Computed values

Cu2InAlTe4 [I-4], (100) face, 9.1 Å film by r2SCAN+D4 -> calculated bandgap energy 1.05 eV
Sc3Cu2 [P4/mmm] by HSE06 hybrid DFT -> calculated bandgap energy 0.00 eV
RuIrCo3 [Imm2], (010) face, 5.3 Å film by HSE06 hybrid DFT -> calculated bandgap energy 0.00 eV
Pt3TeS5 [Cm] by HSE06+D3(BJ) (remark: doubtful) -> calculated bandgap energy 0.25 eV